Task: estimate the PBEsol result for SrNbO3 (R-3m).
Answer: average DOS within approximately ±0.4 eV of the Fermi level 0.234 states/eV per atom

Q: What does r2SCAN give for a substitutional Ga impurity at the Si site (Ga_Si) (site 2 of 2) in Ti2Si2MoC5 (R3m) (1/8 substitution)?
A: The average DOS within approximately ±0.4 eV of the Fermi level is 0.310 states/eV per atom.

Task: estimate the optB88-vdW result for HfTe2 (P-3m1) (at a (0001) biaxial strain of -2.4%) (remark: doubtful).
Answer: average DOS within approximately ±0.4 eV of the Fermi level 0.260 states/eV per atom

Q: What does HSE06 give for HfPd12In3 (P4/mmm)?
A: The average DOS within approximately ±0.4 eV of the Fermi level is 0.369 states/eV per atom.

Task: estimate the PBEsol result for a substitutional S impurity at the O site (S_O) in Hf2Zr2C3O (R-3m) (1/4 substitution).
Answer: average DOS within approximately ±0.4 eV of the Fermi level 0.296 states/eV per atom

Q: What does r2SCAN+rVV10 give for S substituting for As (site 1 of 2) in In4NAs3 (Amm2) (1 in 12)?
A: The average DOS within approximately ±0.4 eV of the Fermi level is 0.094 states/eV per atom.

Task: estimate the r2SCAN+SOC result for a neutral Ta vacancy in TiTaMo2 (P4/mmm) (32-atom cell).
Answer: average DOS within approximately ±0.4 eV of the Fermi level 0.975 states/eV per atom

Q: What does EV93 give for TaIrCo6 (P4/mmm)?
A: The average DOS within approximately ±0.4 eV of the Fermi level is 1.160 states/eV per atom, the spin polarization near the Fermi level is -35.55 % and the largest local magnetic moment (spin contribution) is 1.468 μB.

Task: estimate the MS0 result for Zr3Pt2NiAl3 (P-62m).
Answer: average DOS within approximately ±0.4 eV of the Fermi level 0.485 states/eV per atom

Q: What does MS-PBEl give for Ti6RuSi11 (P1) (far pair)?
A: The average DOS within approximately ±0.4 eV of the Fermi level is 0.467 states/eV per atom.

Q: What does SG4 give for Pt4Pd3Al (I4/mmm)?
A: The average DOS within approximately ±0.4 eV of the Fermi level is 0.960 states/eV per atom.

Task: estimate the PBEsol result for K2TiSnO6 (P4mm).
Answer: average DOS within approximately ±0.4 eV of the Fermi level 0.691 states/eV per atom, spin polarization near the Fermi level -36.63 % and largest local magnetic moment (spin contribution) 0.444 μB

Q: What does r2SCAN give for a substitutional Ga impurity at the Zn site (Ga_Zn) (site 2 of 4) in Mg3AuZn8 (R3m) (doped with 3.12% gallium)?
A: The average DOS within approximately ±0.4 eV of the Fermi level is 0.249 states/eV per atom.

Task: estimate the PBEsol result for a neutral Te antisite on the B site (Te_B) in Hf2BTe (R-3m) (28-atom supercell).
Answer: average DOS within approximately ±0.4 eV of the Fermi level 0.363 states/eV per atom

Task: estimate the r2SCAN result for a neutral Ti-on-Ga antisite (next to 4 Ga, 1 Hf and 7 Ti) in HfTi5Ga6 (Immm) (36-atom cell).
Answer: average DOS within approximately ±0.4 eV of the Fermi level 0.734 states/eV per atom

Q: What does HSE06 give for neutral B in an interstitial position (B_i) in Rh8Pd (I4/mmm) (27-atom supercell)?
A: The average DOS within approximately ±0.4 eV of the Fermi level is 1.002 states/eV per atom.